When MgZnIn (C2/m) is calculated with DFT (PBEsol), the E_f is -0.06 eV per atom.